First-principles data

Calculations on the gas-phase dissociative electron attachment e⁻ + 4-MeOC6H4NH2 → C7H8NO⁻ (SMILES COc1ccc([NH])cc1) + H (parent molecule: 4-methoxyaniline) with CCSD(T)//ωB97X-D3(BJ) (remark: not checked against measurements) yield a thermochemical threshold energy at 0 K of 2.32 eV.
Calculations on the band of the Si-O stretch of OH bonded to Si (the lower in wavenumber of 2 such; one mode per cell) at the reacting site after the step O-Ru(EtCp)* + N2H4 → O-Ru(NHNH2)* + EtCpH (earlier: Ru(EtCp)(dmpd) binds at O-H and loses dmpd as Hdmpd; dmpd = 2,4-dimethylpentadienyl) on (101)-oriented alpha-cristobalite SiO₂ with 4.9 Q3 Si-OH surface sites per nm² (A_cell = 1.6 nm²) with rev-vdW-DF2 (remark: not checked against measurements; the product may have lower forms) yield an infrared intensity (per cell, field normal to the surface) of 34 km/mol.
With HSE06, we obtain for V_O near the SiO₂/relaxed Si₀.₂₅Ge₀.₇₅(001) interface (1.4 Å into the amorphous SiO2 from interface 1, total charge 0, reaction: Si-Si + H2 → Si-H + H-Si) (remark: one path at one site in one model; the reactants have a lower arrangement; the products have a lower arrangement; not checked against measurements) a reaction energy (final less initial state) of 0.78 eV.
Calculations on one impact of a neutral 35 eV Ar atom on bare TiN(100) slab (θ_in = 0°, aimed 0.1 Å from the topmost atom, here N, along a line 0.10 Å from N in the top level and 0.10 Å from Ti 2.2 Å below the top level, surface at 0 K, depth below the host's top atom, negative if above) with r²SCAN molecular dynamics (remark: one trajectory, not a mean) yield a distance from the projectile to its nearest atom (at 1 fs) of 3.57 Å, a distance from the projectile to its nearest atom (at 6 fs) of 2.92 Å, a distance from the projectile to its nearest atom (at 11 fs) of 2.29 Å, a distance from the projectile to its nearest atom (at 16.3 fs) of 1.73 Å, a distance from the projectile to its nearest atom (at 22.6 fs) of 1.50 Å and a distance from the projectile to its nearest atom (at 25.4 fs) of 1.56 Å.
Calculations on the complex of NbCl₄ with GeH₃Cl produced in the gas-phase abstraction reaction between NbCl₅ and GeH₃ (spin doublet) with PBE0-D3(BJ)//ωB97X-D3(BJ) (remark: not checked against measurements) yield an enthalpy at 298 K relative to the separated reactants of -150.1 kJ/mol.
With rev-vdW-DF2//r²SCAN+rVV10, we obtain for the etch step *RuBr + *Br → RuBr2(g) (the Ru is an adatom, and takes Br from the terrace) on Ru(101̄0) + 1.1 Br nm⁻² (terrace) (A = 0.92 nm² per surface cell) (remark: not checked against measurements; its electronic state is in doubt; r2SCAN+rVV10's magnetism here may be an artefact; the open-shell product is less sure) a reaction energy (to the separated products) of 6.71 eV.
With r²SCAN+rVV10, we obtain for FE Hf₀.₅Zr₀.₅O₂(001) (Pca2_1) between Si-terminated CoSi₂(001) plates with no voltage across them (16 cation layers thick, ordered alloy, fluorite-type CoSi₂ strained to match the film, abrupt interfaces, single domain, polarization referenced to cubic fluorite) (remark: not checked against measurements; the electrode is strained by up to 5.1%) an out-of-plane electric field in the film (negative if it opposes the polarization) of 0.0 MV/cm.
With HSE06-D3//r²SCAN+rVV10, we obtain for SF6 adsorbed on bare In0.5Ga0.5As(110) (coverage 0.69 per nm², intact) (remark: the same calculation in r2SCAN+rVV10 missed its lab check; the alloy is an ordered stand-in; at best metastable, as a reacted form is lower in r2SCAN+rVV10) an adsorption energy (negative if bound) of -0.29 eV.
With rev-vdW-DF2, we obtain for the elementary step CCHCO* + * → CHC* + CO* on Pt(111) a C-C distance in the transition state (breaking bond) of 2.21 Å, a magnitude of the transition state's imaginary frequency (rigid slab) of 485 cm-1, a net Bader charge on the adsorbate in the transition state of -0.27 e and a zero-point correction to the forward barrier of -0.10 eV.
Calculations on a mercury-on-germanium substitution (Hg_Ge) in rutile GeO₂ (charge -2, atom: Ge with 6 O at 1.80 to 1.94 Å, 2.9 Å from the defect) with r2SCAN yield a Bader charge of Ge (ground state) of 2.61 e and a change in the Bader charge of Ge (from the perfect crystal) of 0.03 e.
With harmonic transition-state theory on rev-vdW-DF2, we obtain for the reaction Rh(hfac)(CO)2* → Rh(CF3C(O)CC(CF3)O)(CO)2* + H* on Rh(211) precovered with 5.6 NH per nm² (1.78 nm² cell, hfac: hexafluoroacetylacetonate) (remark: this method missed its lab check on clean surfaces' barriers; may be too fast, as any rise to the separated fragments isn't counted) a log10 of the forward rate constant in s⁻¹ (200 °C) of 1.9, a log10 of the forward rate constant in s⁻¹ (300 °C) of 3.9, a log10 of the forward rate constant in s⁻¹ (400 °C) of 5.3 and a log10 of the reaction probability per collision from the gas (300 °C, if the layer doesn't block it) of 0.0.
With PBEsol ΔSCF on r²SCAN+rVV10 geometries, we obtain for an O atom (in CO; bonded to C) of the adsorbed product of the step Ni(CO)4 → Ni(CO)3* + CO* on clean Cu(111) (areal coverage of 1.14 per square nanometer) (remark: not checked against measurements; the product may have lower forms) a core-level O 1s binding-energy shift (relative to O bonded to C in gaseous Ni(CO)4, after adding the adsorbate-free surface's work function) of -3.99 eV.
With r2SCAN, we obtain for an O atom (bonded to 2 In and 2 Ga; 3.70 Å from the defect) at interstitial H (charge -1; as a hydroxyl; nearest metals Ga at 2.4 Å, Ga at 2.5 Å, Ga at 2.6 Å, Ga at 2.6 Å and In at 2.8 Å) in amorphous In-Ga-O with In:Ga = 1:2 (remark: such values missed their lab check; a learned potential made the glass; metals trap two of the electrons, and in HSE06 such forms are almost never as stable as charge +1; includes a lasting rearrangement of the glass) a quadrupole coupling C_Q of ¹⁷O of -2.74 MHz and a field-gradient asymmetry η of 0.52.
With r²SCAN+rVV10, we obtain for a 6-atom Au cluster on the bare InP(110) surface (energetically best mounded or standing shape) a shortest Au-Au distance within the cluster of 2.61 Å, a shortest distance to a surface P atom of 2.27 Å, a net Bader charge on the cluster of -0.85 e, a net Hirshfeld spin moment on the cluster of 0.0 μB and an adhesion energy against the free cluster frozen in this shape (positive if bound) of 7.10 eV.
Calculations on the recoil ejection of NH2 from the surface of GaN(101̄0) with one NH₂ on each top Ga and one H on each top N (0.99 nm² cell, 0 K, one simulation of a 4.192 eV kick along the outward normal to the whole NH₂ unit, which is anchored by 1 N-Ga bond and whose N sits 0.73 Å below the top atom) with r²SCAN molecular dynamics yield a largest displacement in the slab (as the NH2 comes clear) of 0.51 Å.
With optB86b-vdW on r²SCAN geometries, we obtain for dissolved Sb in Ni2Al3 (P-3m1) (rich limits set by the pure elements or spontaneous vacancies, ignoring other compounds) (remark: the same calculation in r2SCAN missed its lab check; may not be converged with the cell's size; this route is in doubt) an equilibrium activation energy of diffusion by Ni vacancies, from its most stable site (Ni-rich) of 6.68 eV and an equilibrium activation energy of diffusion by Ni vacancies, from its most stable site (Al-rich) of 2.56 eV.
With ωB97M-V/C-PCM//B3LYP-D4, we obtain for the aqueous cleavage of the Si-C bond of SiF3-CH2NH2 (a cluster model of a low-k film, as made or after a plasma) by OH⁻ (3 further explicit waters, etchant at 1 mol/L, an alternative to the lowest path found, associative path) (remark: this method missed its lab check) a Gibbs energy barrier at 25 °C (largest rise from the reactants or any minimum reached first) of 135.4 kJ/mol.
With LDA, we obtain for antipolar orthorhombic (Pbca) HfO2 with Y on 6.25% of the cation sites and compensating vacancies on 1.56% of the O sites (clamped to the polar phase's (111) plane at -2% biaxial strain, in its own lowest orientation, one quasi-random Hf30Y2O63 cell) (remark: not checked against measurements) a shortest edge of the pseudocubic cell of 4.952 Å, a middle edge of the pseudocubic cell of 4.990 Å and a longest edge of the pseudocubic cell of 5.139 Å.
Calculations on Al(CH3CH(CH2)CH3)3 adsorbed on Al/Ni-terminated NiAl(110) precovered with 1.8 PF3 per nm² (lateral cell area: 1.64 nm²) with r²SCAN+rVV10//rev-vdW-DF2 (remark: the same calculation in rev-vdW-DF2 missed its lab check on clean surfaces; an adsorbed state may be short-lived) yield an adsorption energy (negative if bound) of -1.59 eV.
Calculations on Zn on Sn's site in rutile SnO2 (P42/mnm) (charge +1, spin 3/2, about Cs symmetry, nucleus: O with 2 Sn at 2.18 to 2.19 Å and 1 Zn at 2.28 Å, 2.88 Å from the atom with the most spin) with HSE06 (remark: a lower, rearranged state exists) yield an isotropic ¹⁷O hyperfine coupling a of -16.5 MHz, an axial ¹⁷O hyperfine coupling b (A∥ = a + 2b) of -44.0 MHz, a quadrupole coupling eQVzz/h of ¹⁷O of -13.7 MHz, a field-gradient asymmetry η of 0.11, a net spin on the atom (in its Voronoi cell) of 0.929 electrons and a net s spin on the atom (in its PAW sphere) of 0.013 electrons.
With r²SCAN+rVV10, we obtain for Ca/Si co-substituted AlN in the layered hexagonal phase, kept flat, with cation-site fractions of 16.7% and 16.7%, respectively (Al₃₂Ca₈Si₈N₄₈ SQS supercell, one configuration, coherent with wurtzite (0001) at 0% biaxial strain) a volume per cation site of 20.68 Å³, a c/a ratio of 1.484 and a mean in-plane stress (positive if tensile) of -23.1 GPa.
With RPBE//rev-vdW-DF2, we obtain for SiH3N(CH3)2 adsorbed on Si-terminated Mo3Si(110) precovered with 3.7 N(CH3)2 per nm² (1.35 nm² cell) (remark: the same calculation in rev-vdW-DF2 missed its lab check on clean surfaces; the layer rearranges into a higher form than its reference, and a lower one may exist; the search may have missed a lower arrangement of the layer) an adsorption energy (negative if bound) of -0.19 eV and a change in adsorption energy from the clean surface (positive if weaker) of 0.91 eV.
Calculations on the etch step (*Ge)(*GeH)2Ge(OH) + H2O(g) + H2O(g) → (*Ge)(*GeH)Ge(OH)2 + *GeH2 + H2O(g) (H2O breaking the Ge-Ge chain bond, with a second H2O as the proton's relay) on H-Ge(110) surface with each top Ge atom singly terminated (1.36 nm² slab model) with r²SCAN+rVV10 yield a lower bound on the transition state's imaginary frequency of 706 cm-1.
Calculations on N adatoms on Al/Cu-terminated η2-CuAl(001), axes b < c < a (lateral cell area: 1.23 nm²) with r²SCAN+rVV10//rev-vdW-DF2 (remark: not checked against measurements; the surface itself rearranges; at best metastable in rev-vdW-DF2; may be far too high, as forms that rebuild the surface were set aside) yield a mean formation energy per adsorbate (10.6 per nm², against N2(g)) of -0.85 eV.